crystal & space group & theory & atomic volume [A^3/atom] \\
\hline
Cs2PbZnBr6 & No. 25 & GGA-PBE & 36.8 \\